Computed values

GGA-PBEsol run on Sn2Ir (space group Fm-3m, cubic) finished: average DOS within approximately ±0.4 eV of the Fermi level = 0.413 states/eV per atom
GGA-PBEsol run on NbTiBa2O6 (space group Cmmm, orthorhombic), P dopant on an O site (P(O)) (next to 2 Ti), 1 in 18 finished: average DOS within approximately ±0.4 eV of the Fermi level = 0.178 states/eV per atom
r²SCAN+rVV10 run on TiAl (space group C2/m) finished: average DOS within approximately ±0.4 eV of the Fermi level = 0.606 states/eV per atom
r²SCAN run on Hf3CN2 (space group P6322, hexagonal) finished: average DOS within approximately ±0.4 eV of the Fermi level = 0.251 states/eV per atom
PBE+rVV10L run on fluorite-type NiSi2 (remark: doubtful) finished: average DOS within approximately ±0.4 eV of the Fermi level = 0.265 states/eV per atom
r²SCAN run on Ti3Zr2HfN6 (space group P3m1, trigonal), O dopant on a N site (O(N)) (site 2 of 6), 16.7% O finished: average DOS within approximately ±0.4 eV of the Fermi level = 0.385 states/eV per atom
GGA-PBE run on Sn2GeSi (space group P3m1, trigonal), neutral Sn vacancy defect (v(Sn)) (next to 1 Ge and 3 Sn), 36-atom cell finished: average DOS within approximately ±0.4 eV of the Fermi level = 0.257 states/eV per atom
AM05 run on SnSi3Ge4 (space group P3m1), P substituting for Ge (site 3 of 4), 1 in 16 finished: average DOS within approximately ±0.4 eV of the Fermi level = 0.133 states/eV per atom
PBE+D3(BJ) run on MoTaS2Te2 (space group P3m1, trigonal), As dopant on a S site (As(S)) (next to 3 Mo), 1 in 8 (remark: doubtful: the cell may not be fully relaxed) finished: average DOS within approximately ±0.4 eV of the Fermi level = 0.523 states/eV per atom
LDA run on Ti6IrAu (space group Pm-3), Cd substituting for Au, 1 in 4 finished: average DOS within approximately ±0.4 eV of the Fermi level = 1.202 states/eV per atom
LDA (VWN) run on FeS (space group P4/nmm), Sb substituting for S, 25% Sb finished: average DOS within approximately ±0.4 eV of the Fermi level = 0.847 states/eV per atom
GGA-PBEsol run on Ru2TaTi (space group P4/mmm, tetragonal), neutral antisite Ti on the Ta sublattice (Ti(Ta)), 32-atom cell (remark: doubtful) finished: average DOS within approximately ±0.4 eV of the Fermi level = 0.667 states/eV per atom
GGA-PBE run on Si3CGe2 (space group Imm2, orthorhombic), P dopant on a Ge site (P(Ge)), 10% P finished: average DOS within approximately ±0.4 eV of the Fermi level = 0.109 states/eV per atom
PW91 run on Ni3CoSi8 (space group C2/m, monoclinic) finished: average DOS within approximately ±0.4 eV of the Fermi level = 0.232 states/eV per atom
GGA-PBEsol run on Ni8PtFe3 (space group Pmmm, orthorhombic) finished: average DOS within approximately ±0.4 eV of the Fermi level = 0.890 states/eV per atom, spin polarisation near the Fermi level = -54.95 %, maximum atom-resolved spin moment = 2.873 μB
SCAN run on Zr2CN (space group R-3m, rhombohedral), B dopant on a C site (B(C)), 25% B finished: average DOS within approximately ±0.4 eV of the Fermi level = 0.236 states/eV per atom
r²SCAN run on GeSi3C3Sn (space group P3m1, trigonal), neutral C vacancy defect (v(C)) (site 1 of 3), 32-atom cell finished: average DOS within approximately ±0.4 eV of the Fermi level = 0.092 states/eV per atom
r²SCAN run on NiPt2TiSi4 (space group Pm, monoclinic), Al dopant on a Si site (Al(Si)) (site 3 of 4), 25% Al finished: average DOS within approximately ±0.4 eV of the Fermi level = 0.388 states/eV per atom
GGA-PBEsol run on Ti2CrN3 (space group Immm), Bi substituting for Ti, 10% Bi finished: average DOS within approximately ±0.4 eV of the Fermi level = 0.393 states/eV per atom, spin polarisation near the Fermi level = -7.39 %, net magnetic moment of the simulation cell (spin only) = 9.244 μB, maximum atom-resolved spin moment = 1.835 μB
GGA-PBEsol run on HgMg2 (space group Pnma, orthorhombic), neutral Mg vacancy defect (v(Mg)) (site 1 of 2), 24-atom cell finished: average DOS within approximately ±0.4 eV of the Fermi level = 0.325 states/eV per atom
GGA-PBEsol run on Ga3PAsSb (space group P3m1, trigonal), Si dopant on a Sb site (Si(Sb)), 1 in 4 finished: average DOS within approximately ±0.4 eV of the Fermi level = 0.092 states/eV per atom
GGA-PBE run on Pt6GeSi5 (space group Pm, monoclinic) finished: average DOS within approximately ±0.4 eV of the Fermi level = 0.194 states/eV per atom
LDA run on WNb3Si8 (space group Immm, orthorhombic), neutral Si vacancy defect (v(Si)) (site 1 of 3), 36-atom cell finished: average DOS within approximately ±0.4 eV of the Fermi level = 0.377 states/eV per atom
GGA-PBE run on layered TiLiO2, Cl dopant on an O site (Cl(O)), 1 in 14 finished: average DOS within approximately ±0.4 eV of the Fermi level = 0.372 states/eV per atom